Task: estimate the vdW-DF2 result for the (010) facet of Ni-Cu compound Ni2Cu13 (P-1, triclinic) (slab thickness = 10.7 Å).
Answer: work function Φ 4.71 eV

Q: What does hybrid DFT (HSE06) give for the (100) facet of Ca-Mg-Pt-Al compound CaMgPt2Al (I-4m2, tetragonal) (slab thickness = 6.1 Å) (remark: doubtful)?
A: The work function Φ is 3.81 eV.

Task: estimate the DFT-PBEsol result for the (010) facet of zinc phosphide ZnP2 (Pna21, orthorhombic) (slab thickness = 10.2 Å).
Answer: work function Φ 4.77 eV

Task: estimate the EV93 result for the (11-20) surface of WCoNi2Si5 (P3m1) (5.6 Å film).
Answer: work function Φ 4.33 eV

Q: What does DFT-PBEsol give for the (100) facet of WTiSiGe3 (C2, monoclinic) (slab thickness = 10.5 Å)?
A: The work function Φ is 4.48 eV.

Task: estimate the DFT (LDA) result for a (001)-oriented slab of Zr-Ir-Sn compound ZrIr4Sn6 (≈10-Å-thick layer, indices in the ordered crystal's lattice basis).
Answer: work function Φ 4.63 eV

Task: estimate the HISS result for a 2D form of Cr2Te2BrI (Pmm2, orthorhombic) (2-layer) (remark: doubtful: this k-mesh is coarse for a metal).
Answer: work function Φ 5.94 eV

Task: estimate the optB86b-vdW result for the (001) surface of Mg2Si (Pnma) (16.0 Å film).
Answer: work function Φ 3.80 eV

Q: What does r²SCAN+rVV10+SOC give for the (110) facet of lanthanum cobalt nitride La6Co2N (C2/m, monoclinic) (slab thickness = 3.7 Å)?
A: The work function Φ is 2.38 eV.

Task: estimate the BEEF-vdW result for the (001) facet of niobium ruthenium phosphide NbRuP (Pnma, orthorhombic) (slab thickness = 3.6 Å).
Answer: work function Φ 4.26 eV

Task: estimate the DFT (r2SCAN) result for a (110)-oriented slab of tin arsenide SnAs (film thickness ~12 Å).
Answer: work function Φ 4.60 eV

Q: What does DFT (r2SCAN) give for the (11-20) surface of Ti4C2PSe (P-6m2) (8.0 Å film)?
A: The work function Φ is 4.21 eV.

Q: What does DFT-PBEsol give for the (101) surface of RhPt (P4/nmm) (10.2 Å film)?
A: The work function Φ is 5.32 eV.

Q: What does DFT (r2SCAN) give for the (010) facet of WSb2S (C2/m, monoclinic) (slab thickness = 7.9 Å)?
A: The work function Φ is 4.38 eV.

Task: estimate the DFT-PBEsol result for the (110) facet of niobium ruthenium silicide NbRu5Si4 (P4/mmm, tetragonal) (slab thickness = 4.1 Å).
Answer: work function Φ 4.74 eV

Q: What does DFT-PBEsol give for the (001) surface of CaMg4Pd2 (P42/mnm) (8.8 Å film)?
A: The work function Φ is 3.71 eV.

Task: estimate the r²SCAN+SOC result for the (11-20) facet of calcium scandium copper germanide CaScCu2Ge2 (P-3m1, trigonal) (slab thickness = 8.4 Å).
Answer: work function Φ 3.93 eV

Task: estimate the hybrid DFT (HSE06) result for the (101) facet of Ti-Pt-Au compound TiPtAu (P4/nmm, tetragonal) (slab thickness = 9.3 Å).
Answer: work function Φ 4.89 eV

Q: What does hybrid DFT (HSE06) give for the (100) facet of Pt-Au compound Pt2Au (I4/mmm, tetragonal) (slab thickness = 4.2 Å) (remark: doubtful)?
A: The work function Φ is 5.07 eV.

Q: What does HSE03 give for the (001) facet of cobalt selenide CoSe2 (C2/m, monoclinic) (slab thickness = 8.0 Å)?
A: The work function Φ is 5.12 eV.

Q: What does DFT (r2SCAN) give for the (010) facet of barium gold selenide Ba2AuSe (Pmmn, orthorhombic) (slab thickness = 13.1 Å)?
A: The work function Φ is 2.36 eV.

Task: estimate the HSE12 result for the (100) facet of Co-Ni-Al compound Co2NiAl5 (I4mm, tetragonal) (slab thickness = 5.9 Å).
Answer: work function Φ 4.63 eV

Q: What does r²SCAN+rVV10 give for the (001) facet of Fe-Al compound FeAl5 (Pmma, orthorhombic) (slab thickness = 13.9 Å)?
A: The work function Φ is 4.40 eV.

Task: estimate the vdW-DF-cx result for the (010) surface of TaPt2 (Immm) (9.8 Å film).
Answer: work function Φ 4.54 eV